With HSE06, we obtain for a neutral vacant Al site (Va_Al) (site 2 of 3) in Y₄PtAl₃ (space group Pmm2, #25) (32-atom supercell) a density of states within about 0.4 eV of the Fermi level of 0.675 states/eV per atom.
With HSE06, we obtain for Y₃AgAl₃Ge₂ (space group P-62m, #189) a calculated band gap of 0.00 eV.
With PET-OMat-S (machine-learned potential), we obtain for a (0 0 1) slab of FePdSb₄ (space group P2₁/c, #14) (6.4 Å slab) a surface energy of 0.38 J/m2.
Calculations on a (11-20) slab of Cs₂PdTeO₆ (space group P-3m1, #164) (6.4 Å slab) with HSE06 yield a surface energy of 0.23 J/m2.
Calculations on the (100) surface of Au2In (space group Cmc21) (8.8 Å film) with HSE06 (remark: doubtful: the cells may differ in a second way, such as a distortion that only some of them made, so their differences needn't come from the stated change) yield a density of states within about 0.2 eV of the Fermi level of 0.341 states/eV per atom.
With WC, we obtain for RhAsP (space group P2₁/c, #14) a hole mass (harmonic mean over directions) of 0.240 m_e.
With r2SCAN+SOC, we obtain for a (10-10) slab of Hf₂Se (dihafnium selenide) (space group P6₃/mmc, #194) (11.8 Å slab) a calculated band gap of 0.00 eV.
Calculations on BaMgGaSn₂ (space group I-4m2, #119) with r²SCAN yield a formation energy of -0.46 eV/atom.